At the harmonic transition-state theory on optB88-vdW//rev-vdW-DF2 level, hydrogen loss from adsorbed CH3CCH3 (CH3CCH3* → CH3CCH2* + H*) on the Mo/Si-terminated (110) slab of tetragonal MoSi2 (remark: the same calculation in rev-vdW-DF2 missed its lab check on barriers) shows a log₁₀ of the forward rate constant k_f (s⁻¹) at 200 °C of 6.6, a log₁₀ of the forward rate constant k_f (s⁻¹) at 300 °C of 7.7, a log₁₀ of the forward rate constant k_f (s⁻¹) at 400 °C of 8.5 and a common logarithm of the rate constant of the back reaction in s⁻¹ per site, at 300 °C and unit coverages of 7.2.
According to harmonic transition-state theory on rev-vdW-DF2, the splitting of surface-bound Si3H8 into adsorbed SiH3SiH2SiH2 and one hydrogen adatom on the silicon-terminated (110) face of Mo3Si precovered with 5.9 iodine atoms per square nanometer (1.35 nm² cell) (remark: this method missed its lab check on clean surfaces' barriers; it may split as it lands; the barrier may be far too high, as the top wasn't joined to the reactant; getting through the layer probably has a higher barrier; no saddle, as the path falls straight to the products) has a log₁₀ of the forward rate constant k_f (s⁻¹) at 200 °C of 2.5, a log₁₀ of the forward rate constant k_f (s⁻¹) at 300 °C of 4.0 and a log₁₀ of the forward rate constant k_f (s⁻¹) at 400 °C of 5.1.
At the rev-vdW-DF2 level, cyclo[CH(SiH)CHCHCHCH] adsorbed on Si/Ti-terminated Ti5Si3(0001) (remark: the program warned about an electronic state; some starts fell apart, so it may be short-lived) shows a nearest-neighbour distance from adsorbate Si to surface Si of 2.35 Å, a shortest Si–Ti bond length between adsorbate and surface of 2.53 Å, a shortest H–Ti bond length between adsorbate and surface of 1.97 Å, a shortest C–Ti bond length between adsorbate and surface of 2.13 Å, a Si-H bond length of the adsorbed species of 1.63 Å and a Si-C bond length of the adsorbed species of 1.98 Å.
At the DFT-r2SCAN level, scandium incorporated on the silicon sublattice in zircon (ZrSiO4) (remark: the spin is unsure; this charge state isn't settled) shows a Sc local moment for q = +2 (PAW sphere) of -0.01 Bohr magnetons.
According to transition-state theory on RPBE, a Mg adatom on Fe(100) (remark: the same calculation in r2SCAN+rVV10 missed its lab check on barriers) has a per-path rate constant for hopping in the lowest-barrier direction at 25 °C of 3.8e+08 s⁻¹, a per-path rate constant for hopping in the lowest-barrier direction at 100 °C of 2.4e+09 s⁻¹, a per-path rate constant for hopping in the lowest-barrier direction at 250 °C of 1.9e+10 s⁻¹ and a per-path rate constant for hopping in the lowest-barrier direction at 400 °C of 6.1e+10 s⁻¹.
According to PW6B95-D3(BJ)//ωB97X-D3(BJ), the insertion reaction SnCl2 + GeH2 → Sn(GeH2Cl)Cl in the gas phase (remark: the bond is only partly broken in the product) has a ΔH_rxn at 298 K of -141.8 kJ mol⁻¹.
At the DFT-r2SCAN level, Cl substituting for Si at the coincidence interface of tetragonal MoSi2(110) with N-terminated WC-type TaN(0001) (one solute atom per 0.71 nm², matched at 4:9 surface cells, rotated by 0.1°, TaN strained by 2.8% and 2.5%) (remark: this method missed its lab check; an idealized interface, with no sites tried inside the TaN; the fracture surfaces are metastable; the host has moments that may be an artifact) shows a Rice-Wang change in work of separation per solute atom, solute on the TaN fracture surface (negative if embrittling) of -2.84 eV and a segregation-induced change in W_sep per unit area (solute staying on the TaN fracture surface) of -0.64 J m⁻².
At the DD-r²SCAN level, the complex formed by phosphorus incorporated on the carbon sublattice and a missing carbon atom in 4H-SiC (P63mc) (on the hexagonal site of C and the hexagonal site of C, net spin 1 μB at charge 0 and 0 μB at charge -1) (remark: one charge is never the lowest (negative U); the carrier changes its orbital on the way; such barriers missed their lab check, and real ones can be far lower) shows a classical electron capture barrier at charge 0 from the configuration coordinate diagram of 0.14 eV, a Marcus barrier height for electron trapping at the defect with charge 0 of 0.09 eV and a Marcus-theory energy barrier to hole capture, initial charge -1 of 0.96 eV.
At the DFT-r2SCAN level, the complex formed by zinc incorporated on the aluminum sublattice and a missing oxygen atom in alpha-Al2O3 (R-3c) (in its lowest form at each charge) (remark: not checked against measurements) shows an algebraically smallest eigenvalue of P_ij, the elastic dipole tensor, in the +1 charge state with E_F at the valence-band edge (positive if the crystal expands) of 3.3 eV, a middle of the three eigenvalues of the elastic dipole P, charge state q = +1, Fermi level pinned at the VBM, P > 0 for expansion of 9.0 eV and a highest principal component of the elastic dipole tensor, P_max (charge state +1, Fermi level at the valence band maximum, positive for expansion of the host) of 14.0 eV.
At the LAK with a full core hole on r²SCAN geometries level, an O atom (of a hydroxyl; neighbours Zn at 2.07 Å (which has 4 O), In at 2.22 Å (6 O), In at 2.35 Å (6 O); H at 0.974 Å; 0.97 Å from the defect) at interstitial H (charge +1; as a hydroxyl; nearest metals Zn at 2.4 Å, In at 2.5 Å, Zn at 2.5 Å, In at 2.6 Å and Zn at 3.0 Å) in amorphous In-Zn oxide (In:Zn = 1:3) (1 eV broadening, energy scale calibrated to ZnO's measured peak) (remark: such values missed their lab check; a learned potential made the glass) shows a leading-edge position of the O K-edge XAS at σ_abs = 0.25 Mb of 533.56 eV, an O K-edge XAS centroid (528–548 eV) of 539.00 eV, a 1st peak energy in O K-XANES (of 3 peaks) of 535.6 eV, an absorption peak position E_peak at the O K edge (peak 2 of 3) of 538.8 eV and an oxygen K-edge NEXAFS peak position (3rd peak out of 3) of 544.3 eV.
According to DFT-HSE06, gold incorporated on the silicon sublattice in zinc blende SiGe (an ordered alloy, charge +1, spin 1, about C1 symmetry, nucleus: Ge with 3 Si at 2.38 to 2.42 Å and 1 Au at 2.50 Å, 2.5 Å from the atom with the most spin) (remark: the ground state is unsure; the isotropic part lacks core polarization) has a principal HFCC A(⁷³Ge), smallest in magnitude of -6.51 MHz, a ⁷³Ge principal hyperfine coupling constant of intermediate magnitude of -6.99 MHz and a largest-magnitude principal value of the ⁷³Ge hyperfine tensor of -22.3 MHz.
According to ωB97M-V/SMD//B3LYP-D4, neutral Si–Ge bond hydrolysis in SiF3–Ge(SiH3)3 (SiGe cluster model) in water (3 further explicit waters, in pure water, associative path) (remark: this method missed its lab check; ωB97M-V's barriers for Ge and SiGe are far above those from measured etch rates) has a maximum Gibbs energy rise from the reactants or any minimum to a later transition state at 25 °C of 54.5 kJ mol⁻¹ and a log10 of the per-bond transition state theory rate in s⁻¹ at 25 °C in pure H2O of 3.3.
At the HSE06 ΔSCF level, a Si atom (bonded to 4 N at 1.69 to 1.77 Å; 1.7 Å from the defect's centre; 4.3 Å into the amorphous Si3N4 from the interface at the N face (000-1) of Al0.25Ga0.75N) at an N dangling bond (backed by two Si) (charge 0; spin moment 1 μB; 3.4 Å into the amorphous Si3N4 from the interface at the N face (000-1) of Al0.25Ga0.75N) in a stack of Si3N4/Al0.25Ga0.75N structure with polar interfaces (remark: atoms' shifts narrowly missed their lab check; one small model of the interface; the mean of any spin-split line; the frozen core made Si's shifts 12% too large in test molecules) shows an E_B − ⟨E_B⟩ for Si 2p (average taken inside the amorphous Si3N4 without the defect) of 0.14 eV.
According to DFT-HSE06, Hf on Al's site in wurtzite AlN (P63mc) (net spin 1 μB at charge 0 and 2 μB at charge -1) (remark: the spin is unsure; such energies were too low in their lab check) has a vertical defect-to-conduction-band transition energy, initial charge -1 of 1.08 eV and a vertical emission energy for recombination of a valence band hole with the defect in charge state -1 of 4.51 eV.
According to DFT-HSE06, C on O's site next to Ta on Hf's site in monoclinic HfO2 (P21/c) (charge 0, spin 1/2, on the O site with 4 Hf at a mean 2.20 Å, about C1 symmetry, nucleus: O with 3 Hf at 2.04 to 2.15 Å, 2.9 Å from the atom with the most spin) (remark: this charge is never the stable one) has an oxygen-17 hyperfine interaction tensor eigenvalue closest to zero of -4.41 MHz, a ¹⁷O principal hyperfine coupling constant (middle by magnitude) of -4.54 MHz, a largest-magnitude principal value of the ¹⁷O hyperfine tensor of -17.0 MHz and a core-polarisation term of the isotropic ¹⁷O HFCC of 3.24 MHz.
According to DFT-PBEsol, the band of the W-O stretch of O bonded to Hf and two W (one mode per cell) at the reacting site after the step HfCl4 → HfCl3* + Cl* on W(110) bearing 0.5 ML O at threefold hollow sites in a (2×1) arrangement (1.1 nm² cell) (remark: such values missed their lab check in r2SCAN+rVV10; the product may have lower forms) has a harmonic normal-mode frequency of 416 cm⁻¹.